| Compound | Case | Functional | Remark | Fermi contact hyperfine coupling a_iso of ¹⁷O [MHz] | A_dip(¹⁷O) (A∥ = A_iso + 2A_dip) [MHz] |
|---|---|---|---|---|---|
| monoclinic hafnia | H-S pair (H_i–S_O), charge 0, spin 1/2, on the O site with 3 Hf at a mean 2.08 Å, about C1 symmetry, nucleus: O with 3 Hf at 2.05 to 2.13 Å and 1 H at 2.20 Å, 2.2 Å from the atom with the most spin | r²SCAN on HSE06 geometries | this charge is never the stable one; in a test radical the isotropic part was over 25% off the all-electron value | -25.7 | -7.33 |